Within r²SCAN+rVV10, amorphous 30.7Al<sub>2</sub>O<sub>3</sub>-43.1SiO<sub>2</sub>-26.1HfO<sub>2</sub> (mol%) (remark: a learned potential made the glass; this method failed its lab check; its conductivities tend to be low) is found to have a thermal conductivity at 100 K from Allen-Feldman theory of 0.375 W m-1 K-1, a thermal conductivity at 150 K from Allen-Feldman theory of 0.558 W m-1 K-1, a thermal conductivity at 200 K from Allen-Feldman theory of 0.697 W m-1 K-1, a thermal conductivity at 250 K from Allen-Feldman theory of 0.801 W m-1 K-1, a thermal conductivity at 400 K from Allen-Feldman theory of 0.981 W m-1 K-1 and a thermal conductivity at 500 K from Allen-Feldman theory of 1.04 W m-1 K-1.

amorphous 86.4SnO<sub>2</sub>-13.6Ga<sub>2</sub>O<sub>3</sub> (mol%) was studied in r²SCAN+rVV10 (remark: a learned potential made the glass), where its clamped-ion relative permittivity equals 4.15 and its ε<sub>s</sub> equals 14.8.

Within r²SCAN+rVV10, amorphous 47.4HfO<sub>2</sub>-37SiO<sub>2</sub>-15.6Al<sub>2</sub>O<sub>3</sub> (mol%) (remark: a learned potential made the glass) is found to have a mass density (ρ) of 5.42 g/cm^3.

amorphous 24PbO-17TiO<sub>2</sub>-59TeO<sub>2</sub> (mol%) was studied in DFT (r2SCAN) (remark: a learned potential made the glass), where its low-frequency dielectric constant equals 22.203.

Within DFT (r2SCAN), amorphous 51.5Al<sub>2</sub>O<sub>3</sub>-37.9TiO<sub>2</sub>-10.6HfO<sub>2</sub> (mol%) (remark: a learned potential made the glass) is found to have a low-frequency dielectric constant of 13.400.

Within r²SCAN+rVV10, amorphous 69.1SnO<sub>2</sub>-18.6GeO<sub>2</sub>-9.3ZnO-3.1Al<sub>2</sub>O<sub>3</sub> (mol%) (remark: a learned potential made the glass) is found to have a mass density (ρ) of 6.09 g/cm^3.

Within r²SCAN+rVV10, amorphous 87SiO<sub>2</sub>-13MgO (mol%) (remark: a learned potential made the glass; the cells have voids) is found to have a harmonic phonon specific heat at 100 K of 0.268 J g⁻¹ K⁻¹, a harmonic phonon specific heat at 150 K of 0.422 J g⁻¹ K⁻¹, a harmonic phonon specific heat at 200 K of 0.551 J g⁻¹ K⁻¹, a harmonic phonon specific heat at 250 K of 0.660 J g⁻¹ K⁻¹, a harmonic phonon specific heat at 300 K of 0.750 J g⁻¹ K⁻¹ and a harmonic phonon specific heat at 400 K of 0.888 J g⁻¹ K⁻¹.

Within r²SCAN with HSE06's shift, amorphous 88.7Al<sub>2</sub>O<sub>3</sub>-11.3TeO<sub>2</sub> (mol%) (remark: a learned potential made the glass) is found to have a calculated Tauc gap of 5.243 eV and a refractive index n at λ = 633 nm of 1.730.

Within a learned potential, amorphous Si<sub>0.85</sub>Sc<sub>0.09</sub>Ta<sub>0.06</sub>O<sub>1.493</sub>N<sub>0.328</sub> is found to have a mass density (ρ) of 2.848 g/cm^3, an atomic density of 71.908 atoms/nm³ and a cation coordination number (average) of 4.164.

amorphous 80.6ZnO-14.7WO<sub>3</sub>-4.7Ga<sub>2</sub>O<sub>3</sub> (mol%) was studied in r²SCAN+rVV10 (remark: a learned potential made the glass; this method failed its lab check; its conductivities tend to be low), where its harmonic Allen-Feldman heat conductivity at 300 K equals 0.676 W m-1 K-1 and its thermal diffusivity coefficient at 300 K equals 0.259 mm²/s.

amorphous Hf63Sc32La5 oxide was studied in DFT (r2SCAN) (remark: a learned potential made the glass), where its low-frequency dielectric constant equals 20.102.

amorphous Ge<sub>18</sub>Ga<sub>5</sub>Te<sub>77</sub> was studied in r²SCAN+rVV10 (remark: a learned potential made the glass; this method failed its lab check; its conductivities tend to be low), where its harmonic Allen-Feldman heat conductivity at 300 K equals 0.129 W m-1 K-1 and its thermal diffusivity coefficient at 300 K equals 0.111 mm²/s.

amorphous Sb<sub>53</sub>Te<sub>28</sub>S<sub>19</sub> was studied in r²SCAN+rVV10 (remark: a learned potential made the glass), where its mass density (ρ) equals 5.479 g/cm^3, its tensile modulus equals 22.898 GPa, its average number of nearest neighbors per atom equals 2.660, its average bond length equals 2.783 Å and its energy of formation from the elements equals -0.025 eV atom⁻¹.

Within r²SCAN+rVV10, amorphous As<sub>31</sub>Se<sub>52</sub>Te<sub>17</sub> (remark: a learned potential made the glass) is found to have a harmonic phonon specific heat at 100 K of 0.212 J g⁻¹ K⁻¹, a harmonic phonon specific heat at 150 K of 0.247 J g⁻¹ K⁻¹, a harmonic phonon specific heat at 200 K of 0.264 J g⁻¹ K⁻¹, a harmonic phonon specific heat at 250 K of 0.273 J g⁻¹ K⁻¹, a harmonic phonon specific heat at 300 K of 0.278 J g⁻¹ K⁻¹ and a harmonic phonon specific heat at 400 K of 0.283 J g⁻¹ K⁻¹.

amorphous Al50Y50 oxide was studied in r²SCAN+rVV10 (remark: a learned potential made the glass), where its harmonic phonon specific heat at 500 K equals 0.665 J g⁻¹ K⁻¹ and its harmonic phonon specific heat at 600 K equals 0.691 J g⁻¹ K⁻¹.

Within DFT (r2SCAN), amorphous 23.5Al<sub>2</sub>O<sub>3</sub>-42CaO-34.6SiO<sub>2</sub> (mol%) (remark: a learned potential made the glass) is found to have a low-frequency dielectric constant of 8.354.